Task: estimate the DFT (PBEsol) result for Nb4AlC2 [P63/mmc].
Answer: mean atomic volume 14.1 A^3/atom